Simulation summary

formula; symmetry; system; method; result
LaMnRuC2; I-4m2; neutral Ru vacancy, 25-atom cell; PBEsol+DMFT; "largest lasting moment of a d shell in the paramagnet 1.245 μB; largest instantaneous moment of a d shell 2.291 μB"
Mn3RhN; P-4m2; -; PBEsol+DMFT; "largest lasting moment of a d shell in the paramagnet 3.381 μB; largest instantaneous moment of a d shell 3.587 μB"
Ni3C; P6322; -; PBEsol+DMFT; "largest lasting moment of a d shell in the paramagnet 0.065 μB; largest instantaneous moment of a d shell 1.055 μB"
HfNbS₂Te₂; No. 10; -; PBEsol+DMFT; "largest lasting moment of a d shell in the paramagnet 0.264 μB; largest instantaneous moment of a d shell 1.744 μB; mass enhancement of the quasiparticles 1.127"